Calculated properties

IrAg2LaO6 (space group P21/c) was studied in r2SCAN, where its average volume per atom equals 13.5 Å^3/atom.
RbNbCl6 (space group R-3) was studied in r2SCAN+rVV10, where its average volume per atom equals 26.8 Å^3/atom.
GaZn3 (space group P21/m) was studied in r2SCAN, where its average QTAIM charge of Zn equals 0.02 e and its average QTAIM charge of Ga equals -0.06 e.
When Cu2Se (fluorite, Fm-3m) is measured, the band gap is 1.2 eV (300 K, direct, uncertain). When Cu2Se (phase not stated) is measured, the band gap is 1.2 eV. Within HSE06, Cu2Se (space group P4212) is found to have a computed min. direct gap of 0.38 eV, a computed E_gap with SO coupling of 0.14 eV and a computed direct gap E_g,dir with spin-orbit coupling included of 0.34 eV.
Within r2SCAN, Co5Nb (space group Cmmm) is found to have a ⟨V_Bader⟩(Nb) of 12.5 Å³ and a ⟨V_Bader⟩(Co) of 11.5 Å³.
C16H28Cu4I4N4O2S2 (space group P-1) was studied in HSE06, where its computed min. direct gap equals 4.15 eV, its computed E_gap with SO coupling equals 4.06 eV and its computed direct gap E_g,dir with spin-orbit coupling included equals 4.06 eV.
layered LiFeO2 (space group R-3m) was studied in r2SCAN+U shifted to the HSE06 gap, where its direct optical absorption onset E_onset at 1 μm⁻¹ equals 3.80 eV, its computed absorption onset energy minus bandgap equals 1.01 eV, its direct optical absorption onset E_onset at 10 μm⁻¹ equals 3.88 eV, its coefficient of direct absorption for 589 nm light equals 0.00 per μm and its limiting efficiency of a 0.5-micrometre-thick solar cell based on the direct absorption spectrum equals 1.0 %.
ZnIrNi (space group I4mm) was studied in r2SCAN, where its width of the photon-energy range with hyperbolic dispersion equals 0.00 eV and its average interband dielectric loss factor ε″ over the 800–2500 nm band equals 57.
Ho2CoGe2 (space group C2/m) was studied in r2SCAN, where its Ho-5d N(E_F) per eV per Ho atom equals 0.78, its Co-3d N(E_F) per eV per Co atom equals 0.70, its Ge-4s N(E_F) per eV per Ge atom equals 0.017 and its Ge-4p N(E_F) per eV per Ge atom equals 0.19.
Y4SiPS2 (space group P2/m) was studied in r2SCAN, where its shear modulus of elasticity equals 58.2 GPa, its Young's modulus E equals 142 GPa, its Poisson's ratio equals 0.22, its density ρ equals 4.36 g/cm³, its bulk modulus −V(∂P/∂V) equals 84.2 GPa and its universal anisotropy factor A_U equals 0.43.
Within r2SCAN, NiCoP (space group F-43m) is found to have a shear modulus of elasticity of 100 GPa, a Young's modulus E of 257 GPa, a Poisson's ratio of 0.29, a density ρ of 7.18 g/cm³, a bulk modulus −V(∂P/∂V) of 201 GPa and a universal anisotropy factor A_U of 0.00.
VCrCa2O7 (space group Cm) was studied in r2SCAN+U, where its ratio of bulk modulus to shear modulus equals 2.63, its compressional wave velocity equals 6.27 km s⁻¹, its S-wave velocity V_S equals 3.15 km s⁻¹, its v_m equals 3.53 km s⁻¹, its Debye temp. equals 430 K and its minimum lattice thermal conductivity equals 1.2 W/mK.
Sr2YF8 (space group P-1) was studied in r2SCAN, where its average volume per atom equals 13.7 Å^3/atom.
Within r2SCAN+U, MoSc2Na3O6 (space group C2/m) is found to have a number of electrons in occupied 3d states per Sc atom of 1.2, a centre of gravity of the occupied Sc 3d states with respect to the top of the valence band of -3.67 eV, a number of electrons in occupied 4d states per Mo atom of 4.1, a centre of gravity of the occupied Mo 4d states with respect to the top of the valence band of -2.62 eV, a number of electrons in occupied 2p states per O atom of 5.1 and a centre of gravity of the occupied O 2p states with respect to the top of the valence band of -3.21 eV.
In3Ir2Ca (space group Cmcm) was studied in r2SCAN, where its DOS at the Fermi level equals 0.53 per eV per atom.
Within r2SCAN, Pd3AuGa4 (space group R3) is found to have a nearest-neighbour Pd–Ga distance of 2.55 Å and a nearest-neighbour Au–Ga distance of 2.62 Å.